Calculated properties

Formula	Symmetry	System	Method	Remark	Formation energy [eV/atom]
ScAsS4	I-4	-	SCAN+rVV10	-	-0.81
GaCoRuZr	F-43m	-	r²SCAN	-	-0.52
Ni2Pt3Fe2	Cm	-	MACE-MPA-0 (machine-learned potential)	-	-0.11
CrW2Te4Se2	P3m1	FM	BEEF-vdW	doubtful: it includes the strain energy of another functional's geometry	-0.12